Ag(111)/w-ZnO(0001)/Ag(111) capacitor in short circuit, 8 cation planes thick, fcc Ag strained to fit the film, abrupt single-domain model, at the interface that the polarization points away from | r2SCAN+rVV10 (remark: not checked against measurements) | areal density of contacts from the film's O to the electrode's Ag 11.1 per nm² | shortest length of contacts from the film's O to the electrode's Ag 2.33 Å | mean length of contacts from the film's O to the electrode's Ag 2.36 Å | areal density of contacts from the film's Zn to the electrode's Ag 11.1 per nm² | shortest length of contacts from the film's Zn to the electrode's Ag 2.90 Å | mean length of contacts from the film's Zn to the electrode's Ag 2.97 Å